Simulation summary

Q: What does MS2 give for Al5GaAs6 (P31m)?
A: The mixing energy relative to GaAs and AlAs in the P63mc structure is 0.701 meV/atom.

Q: What does PBE+D3(BJ) give for GaAl₂As₃ (Cmc2₁) (remark: doubtful: it includes the strain energy of another functional's geometry)?
A: The mixing energy relative to GaAs and AlAs in the P63mc structure is 2.952 meV/atom.